Calculated properties

PBE+D3(BJ) gives Bi8Te5Se (P2/m) a theoretical band gap of 0.0 eV.